Calculated properties

Formula	Case	Functional	Remark	Transition level above valence band of orthorhombic HfO2 (+1/0) [eV]
interstitial-type O defect near the interface of an orthorhombic HfO2(100) layer on non-crystalline SiO2	0.1 Å into the orthorhombic HfO2 from interface 1, bonded to 4 Hf at charge +1, bonded to 3 Hf at charge -2	TASK	one site in one model; the defect moves or rebonds away from this site; the same calculation in HSE06 missed its lab check	0.75